First-principles data

formula; symmetry; case; theory; wavenumber of the lowest-lying optical phonon at the Brillouin zone centre (negative if imaginary) [cm-1]; ε_∞ (isotropic average); zero-frequency electronic refractive index (directional average)
NbLi₃O₄; No. 139; (110) biaxial strain, ε = +1.5%; r2SCAN+D3(BJ)-ATM; -159.6; 4.502; 2.122